Calculated properties

DFT (LDA) gives CSi7 (Pmm2) an atomic volume of 16.9 Å³/atom.
SevenNet-l3i5 (machine-learned potential) gives Rb2AgAlI6 (Fm-3m) a bulk modulus B0 of 19 GPa.
MACE-MPA-0+D3(BJ) (machine-learned potential) predicts that InPS3 (Cmc21) has a lowest zone-centre optic mode frequency (negative when imaginary) of -156.2 cm^-1.
DFT-r2SCAN predicts that CdMg5S4Te2 (P3m1) has a CBM effective mass of 0.27 m_0.
DFT (LDA) gives ReSi (P213) (remark: without LO-TO splitting) a top zone-centre optical mode of 453 cm^-1.
PBEsol+DMFT gives CaTiIr2 (P4/mmm) a calculated E_gap of 0.00 eV.
optB88-vdW gives BaAgGa3 (I4mm) (+1.6% biaxial strain in the (001) plane) (remark: doubtful) an E_strain of 2.454 meV/atom.
DFT-r2SCAN predicts that Mo3Si4C7 (R3m) has an atomic volume of 11.4 Å³/atom.
HISS predicts that BaPbWO6 (P312) (at 4 GPa) has a calculated lowest direct band-gap energy E_dir of 3.380 eV.
DFT-HSE06 predicts that Nb2CuCS2 (P3m1) has an average DOS within approximately ±0.2 eV of the Fermi level of 0.178 states/eV per atom.
DFT-PBEsol gives cubic CaSiO3 perovskite (biaxially strained by +4.5% in the (110) plane, cell otherwise fixed) a lowest zone-centre optic mode frequency (negative when imaginary) of 121.0 cm^-1, an average electronic part of the relative permittivity of 3.954 and a zero-frequency electronic refractive index (directional average) of 1.988. Measurements on unstrained CaSiO3 (wollastonite, P-1) find a refractive index of 1.632 (at 589 nm, single listed value).
DFT-r2SCAN predicts that WNbMoAl (P4mm) (lattice parameters set to TiNbMoAl values) (remark: doubtful) has an electron-phonon resistivity at 300 K of 94.5 micro-ohm cm.
DFT-r2SCAN gives TaNiCo4 (F-43m) (remark: doubtful) a lowest zone-centre optic mode frequency (negative when imaginary) of 94.16 cm^-1.
EAM (force field) predicts that W2Pt (I4/mcm) (lattice parameters set to W2Co values) has a lowest zone-centre optic mode frequency (negative when imaginary) of 75.77 cm^-1.
DFT-r2SCAN predicts that In2SnS (I-42d) (uniaxial strain ∥ [110]: +2.25%, transverse dimensions constant) has an E_strain of 3.505 meV/atom and a longitudinal stress in uniaxial tension (+) or compression (−) of 1.573 GPa.
r²SCAN+SOC predicts that Gd3ZrO (P-4m2) (-1.5% uniaxial strain along [001]) has an average DOS within approximately ±0.4 eV of the Fermi level of 0.888 states/eV per atom, a maximum local spin moment of 6.932 μB and a maximum absolute m_orb over all atomic sites of 0.015 μB.